[DFT-r2SCAN] Ba₅YC₆ in C2/m, No. 12: volume = 23.7 Å³/atom